- otherwise H-terminated 4H-SiC(000-1) with bilayer steps, reaction B(CH3)3(g) → B(CH3)2* + CH3* (dissociative adsorption; B(CH3)2 goes to the C atom and CH3 to the Si atom) at an atom of a step's edge and the lower terrace's nearest (bare Si and bare C), 2.62 nm² cell: rev-vdW-DF2//r2SCAN+rVV10 (remark: not checked against measurements) energy of reaction, from isolated reactants to product -1.85 eV
- clean Mo(110) surface versus an a-SiO2 surface with 4.1 OH groups per nm², initial uptake of Mo(CO)6 after the inhibitor acetylacetone (enol) (100 Pa; a layer with a one-molecule gap in each cell wherever it stays), precursor at 10 Pa: transition-state theory on r2SCAN+rVV10 (no better than guessing on published processes) (remark: this method missed its lab check on sticking probabilities; first steps on ideal surfaces, not a film's selectivity; one patch of a glass that a learned potential made; the slab has a lower form; this approach missed its lab check on selectivity; uptake on Mo(110) is rough) log10 of the Mo(110)/SiO2 uptake rate ratio at 150 °C 9.9, log10 of the Mo(110)/SiO2 uptake rate ratio at 250 °C 8.8, log10 of the Mo(110)/SiO2 uptake rate ratio at 350 °C 7.9
- amorphous SiO2 with 4.1 OH/nm², reaction [C4H9O3P]H* + Hf(NEtMe)4 → [C4H9O3P]Hf(NEtMe)3* + HNEtMe (Hf(NEtMe)4 = tetrakis(ethylmethylamido)hafnium) at a full inhibitor layer of butylphosphonic acid (bound by BuPO3H2 + OH* → PC4H10O3* + H2O; 3.4 per nm²), 1.45 nm² cell: r2SCAN+rVV10 (remark: not checked against measurements; one patch of a glass that a learned potential made; the slab has a lower form; the top may be a constrained point on the way into the layer) apparent activation energy relative to the separated reactants -0.43 eV
- isolated neutral B–Os diatomic system, lowest electronic state found, spin-unrestricted: scalar-relativistic r2SCAN N↑ − N↓ at 1.1 Å separation 1, N↑ − N↓ at 1.2 Å separation 1, N↑ − N↓ at 1.3 Å separation 1, N↑ − N↓ at 1.5 Å separation 3
- electron-impact ion-pair formation from gas-phase ZrCl2I giving ZrClI⁺ and Cl⁻: ωB97M-V//ωB97X-D3(BJ) (remark: not checked against measurements) thermochemical reaction threshold ΔE(0 K) 8.77 eV
- interstitial H in amorphous InGaZnO4 of low density (5.53 g/cm³), 168-atom sample no. 1: DFT-r2SCAN (remark: a learned potential made the glass; not checked against measurements; the RPA puts such levels lower in energy) charge transition level ε(+1/-1) below the CBM using the lowest-energy site of each charge state (-1 state restricted to the hydride) -0.93 eV, EC − ε(+1/-1) with each charge state at its lowest-energy site -0.53 eV
- α-germanium selenide, Br_Se: r2SCAN+rVV10 with HSE06 band edges (remark: this method missed its lab check) E(−/+) - E_VBM 1.23 eV, E_CBM - E(−/+) 0.12 eV
- clean TiN(100) surface, reaction Ru(EtCp)(dmpd) → Ru(dmpd)* + EtCp* (Ru(EtCp)(dmpd) = (2,4-dimethylpentadienyl)(ethylcyclopentadienyl)ruthenium) at a full inhibitor layer of butanethiol (bound by BuSH → C4H9S* + ½ H2; 5.6 per nm²), 1.78 nm² cell, gas at 10 Pa: transition-state theory on rev-vdW-DF2//r2SCAN+rVV10 (remark: not checked against measurements; a structure isn't fully relaxed; a surface atom is drawn up, over an unknown barrier; from a constrained structure, not a true saddle; its electronic state is in doubt; the final products' energy is unknown; the inhibitors move aside, over an unknown barrier; the reference layer relaxed to a lower form; with estimated vibrations) log10 of the net rate per site in s⁻¹ at 150 °C, ignoring competing reactions -91.9, log10 of the net rate per site in s⁻¹ at 250 °C, ignoring competing reactions -74.6, log10 of the net rate per site in s⁻¹ at 350 °C, ignoring competing reactions -62.8